Simulation summary

Q: What does HSE06 give for AlBNP in P3m1, No. 156 (uniaxial [1-100] strain of -3%, laterally clamped)?
A: The computed bandgap is 1.74 eV.